Computed values

Task: estimate the r²SCAN result for LiVFeSi (F-43m, No. 216).
Answer: number of 3d electrons per vanadium atom in filled states 4.0, occupied V 3d band centre relative to the VBM -1.72 eV, number of 3d electrons per iron atom in filled states 7.1, occupied Fe 3d band centre relative to the VBM -1.66 eV, number of 3p electrons per silicon atom in filled states 3.4 and occupied Si 3p band centre relative to the VBM -3.51 eV

Q: What does r²SCAN+U give for MgIn2VF6 (Fm-3m, No. 225)?
A: The number of 2p electrons per fluorine atom in filled states is 5.7 and the occupied F 2p band centre relative to the VBM is -5.85 eV.

Q: What does r²SCAN give for Hf2Nb3P2 (C2/m, No. 12)?
A: The number of 5d electrons per hafnium atom in filled states is 3.0, the EF-referenced center of mass of the occupied Hf 5d partial DOS is -2.17 eV, the number of 4d electrons per niobium atom in filled states is 4.4, the EF-referenced center of mass of the occupied Nb 4d partial DOS is -2.32 eV, the number of 3p electrons per phosphorus atom in filled states is 3.6 and the EF-referenced center of mass of the occupied P 3p partial DOS is -4.77 eV.

Q: What does r²SCAN give for MgIrGa2 (P21/c)?
A: The number of 5d electrons per iridium atom in filled states is 8.2, the occupied Ir 5d band centre relative to the VBM is -3.29 eV, the number of 4s electrons per gallium atom in filled states is 1.2, the occupied Ga 4s band centre relative to the VBM is -7.18 eV, the number of 4p electrons per gallium atom in filled states is 2.4 and the occupied Ga 4p band centre relative to the VBM is -4.03 eV.

Q: What does r²SCAN give for BaAlNbO5 (C2/c, No. 15)?
A: The number of 5p electrons per barium atom in filled states is 5.9, the occupied Ba 5p band centre relative to the VBM is -9.83 eV, the number of 3p electrons per aluminum atom in filled states is 0.7, the occupied Al 3p band centre relative to the VBM is -2.99 eV, the number of 4d electrons per niobium atom in filled states is 2.5 and the occupied Nb 4d band centre relative to the VBM is -3.46 eV.

Task: estimate the r²SCAN result for Co (P4_132, No. 213).
Answer: number of 3d electrons per cobalt atom in filled states 7.8 and EF-referenced center of mass of the occupied Co 3d partial DOS -2.96 eV

Task: estimate the r²SCAN+rVV10 result for K2Y2PaSe6 (C2/m, No. 12).
Answer: number of 3p electrons per potassium atom in filled states 6.0, occupied K 3p band centre relative to the VBM -14.66 eV, number of 4d electrons per yttrium atom in filled states 1.7, number of 6d electrons per protactinium atom in filled states 2.4, number of 5f electrons per protactinium atom in filled states 1.8 and occupied Pa 5f band centre relative to the VBM -1.05 eV

Q: What does r²SCAN give for Sr2Pd3CuGa4 (P-4m2, No. 115)?
A: The number of 4d electrons per palladium atom in filled states is 9.4, the EF-referenced center of mass of the occupied Pd 4d partial DOS is -3.39 eV, the number of 3d electrons per copper atom in filled states is 9.7, the EF-referenced center of mass of the occupied Cu 3d partial DOS is -3.15 eV, the number of 4s electrons per gallium atom in filled states is 1.4 and the EF-referenced center of mass of the occupied Ga 4s partial DOS is -6.36 eV.

Q: What does r²SCAN+rVV10 give for HfTeS4 (P2/m, No. 10)?
A: The number of 5d electrons per hafnium atom in filled states is 2.6, the number of 5s electrons per tellurium atom in filled states is 2.0, the occupied Te 5s band centre relative to the VBM is -11.39 eV, the number of 5p electrons per tellurium atom in filled states is 2.9, the number of 3p electrons per sulfur atom in filled states is 4.6 and the occupied S 3p band centre relative to the VBM is -2.83 eV.

Task: estimate the r²SCAN+rVV10 result for Cs2AmCl6 (I4/mmm, No. 139).
Answer: number of 5p electrons per cesium atom in filled states 6.0, occupied Cs 5p band centre relative to the VBM -6.56 eV, number of 6d electrons per americium atom in filled states 2.2, number of 5f electrons per americium atom in filled states 6.0, occupied Am 5f band centre relative to the VBM -1.40 eV and number of 3p electrons per chlorine atom in filled states 5.4

Task: estimate the r²SCAN result for Ca2Zn4GaAl3 (P-4m2, No. 115).
Answer: number of 3p electrons per aluminum atom in filled states 3.1 and EF-referenced center of mass of the occupied Al 3p partial DOS -2.55 eV

Task: estimate the r²SCAN+U result for Ac2CuO4 (I4/mmm, No. 139).
Answer: number of 3d electrons per copper atom in filled states 9.2, occupied Cu 3d band centre relative to the VBM -3.53 eV, number of 6d electrons per actinium atom in filled states 1.1, occupied Ac 6d band centre relative to the VBM -2.66 eV, number of 5f electrons per actinium atom in filled states 0.4 and occupied Ac 5f band centre relative to the VBM -2.21 eV